{"compound": "Mg3ZnO4", "space_group": "C2/m", "method": "HSE06+BSE", "lowest direct exciton binding energy [eV]": 0.642, "refractive index at λ = 589 nm from the Bethe–Salpeter equation": 1.859}
{"compound": "AuBiCsNa", "space_group": "No. 40", "method": "PET-OMAD-S (machine-learned potential)", "lowest zone-centre optic mode frequency (negative when imaginary) [cm-1]": 39.36}
{"compound": "BaSr3O4", "space_group": "Pm-3m", "system": "+2% biaxial strain in the (001) plane, other dimensions held", "method": "optB88-vdW", "lowest zone-centre optic mode frequency (negative when imaginary) [cm-1]": 81.09}
{"compound": "AcAgHP", "space_group": "No. 129", "system": "applied [100]–[001] shear of +3.6%", "method": "SevenNet-0 (machine-learned potential)", "E(ε) − E(0) [meV per atom]": 3.284, "shear component of the stress tensor [GPa]": 1.554}